DFT results

When a surface Zn atom (bonded to 2 F and O, and to N of the adsorbate; 0.2 Å below the adsorbate-free surface's top heavy atom) beside intact adsorbed aniline on ZnO(10-10) (wurtzite), fluorinated, 11.9 F per square nanometre (surface coverage 0.75 nm⁻²) is calculated with PBEsol ΔSCF on r²SCAN+rVV10 geometries (remark: its lab check passed, but had no case like this; the surface is metastable, as it has a lower form; a bond of the surface opens), the core-level Zn 2p3/2 binding-energy shift (relative to the substrate's own line) is 0.73 eV.